Calculated properties

At the r2SCAN+rVV10 level, Ag6PaCl12 (R-3) shows an occupation n_4d per Ag atom of 9.8, a band center ε_4d − E_F of occupied Ag states of -2.17 eV, an occupation n_6d per Pa atom of 2.5, an occupation n_5f per Pa atom of 1.6, a band center ε_5f − E_F of occupied Pa states of -2.69 eV and an occupation n_3p per Cl atom of 5.4.